Simulation summary

Task: estimate the r2SCAN meta-GGA result for a Zn atom (with a share of the trapped electrons; neighbours O at 2.03, 2.04, 2.09 and 2.26 Å; nearest metal In at 2.64 Å; 1.91 Å from the defect) at an O vacancy (charge 0; the missing O was bonded to 1 In, 1 Ga and 2 Zn; nearest metals In at 1.7 Å, Zn at 1.9 Å, Zn at 2.1 Å, Ga at 2.6 Å and In at 3.3 Å) in amorphous InGaZnO4 (remark: a learned potential made the glass).
Answer: change in s-orbital occupation in the atomic sphere relative to the same atom in the defect-free structure 0.05